crystal  symmetry  case  method  result
KBr3 (potassium tribromide)  R-3m, no. 166  -  vdW-DF3-opt2  computed maximum bandgap in the neighbourhood of the Fermi energy 1.756 eV; computed HOMO-LUMO gap 1.756 eV
In2 Mg1 O6 Si1  I4/m, no. 87  -  LAK  E_f -2.27 eV atom⁻¹
Al2 Pd1 Pt1 Zr2  P-6m2, no. 187  V_Pt×, calculated in a cell of 36 atoms  HSE12  N(E) within ~0.4 eV of EF 0.455 states/eV per atom
Ge1 Ta1  P2_13, no. 198  Si_Ge, substitution level 1/16  PBEsol  N(E) within ~0.4 eV of EF 0.380 states/eV per atom